DFT results

When Bi3N5 (space group Imm2) is calculated with LDA, the formation energy is 1.1 eV atom⁻¹. We ran PBEsol on Na2BaNCl (space group P4/mmm) and found that its formation energy is -0.7 eV atom⁻¹.